Computed values

Crystal & Symmetry & Case & Method & Remark & Result \\
\hline
CaCoF$_5$ & C2/m & - & DFT-PBEsol & - & magnetic moment 0.0 μB/atom \\
ScFe4Ga & F-43m & spins parallel & hybrid DFT (HSE06) & - & density of states within about 0.2 eV of the Fermi level 0.317 states/eV per atom; spin polarisation near the Fermi level -3.34 %; largest spin moment on one atom 2.849 μB \\
Ta4P5 & I4/m & - & DFT (LDA) & doubtful: it includes the strain energy of another functional's geometry & formation energy -0.6 eV/atom \\
HgGeTeO6 & P312 & - & DFT-PBEsol & doubtful & mean electronic relative permittivity 5.028; long-wavelength refractive index (mean over directions) 2.242 \\